{"formula": "one Mg atom on free-standing pristine hexagonal bilayer SiO2", "xc": "RPBE on r2SCAN+rVV10 geometries", "remark": "the same calculation in r2SCAN+rVV10 missed its lab check", "binding energy (at its deepest site, against the free atom, positive if bound) [eV]": -0.05, "energy relative to the free atom (at the transition state for passing through) [eV]": 1.84}
{"formula": "one Bi adatom on unsupported graphene with a four-atom hole (a C and its three first neighbours) whose 6 dangling bonds are each passivated by one H", "xc": "RPBE on r2SCAN+rVV10 geometries", "remark": "the same calculation in r2SCAN+rVV10 missed its lab check; may not be converged", "binding energy (at its deepest site, against the free atom, positive if bound) [eV]": 0.11, "energy relative to the free atom (at the transition state for passing through) [eV]": 1.44, "energy relative to an adatom on the pristine sheet (at its deepest site) [eV]": -0.23, "energy relative to an adatom on the pristine sheet (at the transition state for passing through) [eV]": 1.32}
{"formula": "1H-WSe2 monolayer, free-standing, with one top-side Se point vacancy and one Cr atom", "xc": "rev-vdW-DF2 on r2SCAN+rVV10 geometries", "remark": "the same calculation in r2SCAN+rVV10 missed its lab check", "binding energy (at its deepest site, against the free atom, positive if bound) [eV]": 2.72, "energy relative to the free atom (at the transition state for passing through) [eV]": -0.17, "energy relative to an adatom on the pristine sheet (at its deepest site) [eV]": -1.84, "energy relative to an adatom on the pristine sheet (at the transition state for passing through) [eV]": 0.71}
{"formula": "single Al atom on suspended pristine single-layer h-BN, 6% biaxial tension applied", "xc": "RPBE on r2SCAN+rVV10 geometries", "remark": "the same calculation in r2SCAN+rVV10 missed its lab check", "binding energy (at its deepest site, against the free atom, positive if bound) [eV]": 0.08, "energy relative to the free atom (at the transition state for passing through) [eV]": 2.85}